We ran GGA-PBEsol on neutral antisite lithium on the zirconium sublattice in trigonal LiYHfZr in #156 (pure-element reservoirs, 36-atom supercell) and found that its formation energy is 0.86 eV.
When a neutral vacant gallium site (next to 3 As and 1 Sb) in CuPt-ordered GaAs0.5Sb0.5 in #160 (pure-element reservoirs, 28-atom supercell) is calculated with SevenNet-0 (machine-learned potential), the formation energy is 1.67 eV.
When a neutral vacant zirconium site (next to 2 C and 4 N) in monoclinic Zr4CN3 in #12 (pure-element reservoirs, 32-atom supercell) is calculated with GGA-PBEsol, the formation energy is 6.17 eV.
When a neutral vacant calcium site in tetragonal CaS in #139 (32-atom supercell at -1.5% equibiaxial strain parallel to (001), Ca-rich growth conditions) is calculated with GGA-PBEsol (remark: doubtful: it includes the strain energy of another functional's geometry), the formation energy is 7.55 eV.